Computed values

Crystal; Symmetry; Case; Theory; Remark; Scandium-45 isotropic hyperfine constant [MHz]; ⁴⁵Sc dipolar hyperfine coupling constant T (A∥ = a_iso + 2T) [MHz]
4H-SiC; P63mc; O on C's site next to Sc on Si's site, 4H polytype, charge 0, spin 1/2, on the hexagonal site of C and the quasi-cubic site of Si, about C1 symmetry, nucleus: Sc with 1 O at 2.05 Å and 3 C at 2.11 to 2.15 Å, part of the defect, 3.05 Å from the atom with the most spin; DD-PBE0 on HSE06 geometries; transition-metal guests' couplings missed their lab check; 28.8; 13.4